Within HISS, Al substituting for Co (8-fold site) in Co5Si3 in P63/mcm (1 in 20) (remark: doubtful: the cell isn't fully relaxed) is found to have a density of states within about 0.4 eV of the Fermi energy of 0.127 states/eV per atom, a spin polarisation of the electronic states near the Fermi level of 23.32 %, a total magnetic moment per cell of 22.06 Bohr magnetons and a maximum atom-resolved spin moment of 1.568 Bohr magnetons.

A neutral Cu monovacancy in YCuSi in P4/nmm (periodic cell with 24 atoms) was studied in r²SCAN, where its density of states within about 0.4 eV of the Fermi energy equals 0.334 states/eV per atom.

Within MS1, Sc substituting for Hf in Hf2Si in I4/mcm (1 in 16) is found to have a density of states within about 0.4 eV of the Fermi energy of 0.512 states/eV per atom.

Within PBEsol, a neutral native Ta interstitial in TaNb2MoGe8 in Pm (periodic cell with 24 atoms) is found to have a density of states within about 0.4 eV of the Fermi energy of 0.252 states/eV per atom.

Within r²SCAN, Ta2PdS6 in C2/m is found to have a density of states within about 0.4 eV of the Fermi energy of 0.099 states/eV per atom.

Within PBEsol, ScHfRuCo in F-43m is found to have a density of states within about 0.4 eV of the Fermi energy of 0.475 states/eV per atom.

Al at the Fe position in spinel Lu2FeS4 (1/4 substitution) was studied in HSE06, where its density of states within about 0.4 eV of the Fermi energy equals 0.151 states/eV per atom, its spin polarisation of the electronic states near the Fermi level equals -52.06 %, its total magnetic moment per cell equals 11.74 Bohr magnetons and its maximum atom-resolved spin moment equals 3.599 Bohr magnetons.

Within r²SCAN, Mg6Pd5Sn in C2/m is found to have a density of states within about 0.4 eV of the Fermi energy of 0.335 states/eV per atom.

Within PBEsol, W at the Sn position in RuSn2 in I4/mcm (25% W doping) is found to have a density of states within about 0.4 eV of the Fermi energy of 0.603 states/eV per atom.

Co substituting for Ni in Na2TiNi2S4 in P-1 (1 in 6) was studied in HSE06, where its density of states within about 0.4 eV of the Fermi energy equals 0.003 states/eV per atom, its total magnetic moment per cell equals 7 Bohr magnetons and its maximum atom-resolved spin moment equals 2.490 Bohr magnetons.

A neutral As monovacancy (site 2 of 2) in Y4As3Te in P63/mmc (periodic cell with 48 atoms) was studied in r²SCAN+SOC, where its density of states within about 0.4 eV of the Fermi energy equals 0.297 states/eV per atom.

I at the Se position (next to 3 Hf) in ordered Hf0.75Ti0.25Se1.5Te0.5 in P2/m (1/24 substitution) was studied in r²SCAN, where its density of states within about 0.4 eV of the Fermi energy equals 0.331 states/eV per atom.

Within optB86b-vdW, a neutral In vacancy in Mg6ZnIn2 in P-62m (27-atom cell) is found to have a density of states within about 0.4 eV of the Fermi energy of 0.387 states/eV per atom.

MgCuIn4 in I4/mcm was studied in r²SCAN+SOC, where its density of states within about 0.4 eV of the Fermi energy equals 0.288 states/eV per atom.

A neutral La interstitial in LaSc3Zn4 in P4/mmm (32-atom cell) was studied in r²SCAN, where its density of states within about 0.4 eV of the Fermi energy equals 0.784 states/eV per atom.

Within OFR2, As at the Si position in Ti6Ge2Si in P31m (1/6 substitution) is found to have a density of states within about 0.4 eV of the Fermi energy of 0.661 states/eV per atom.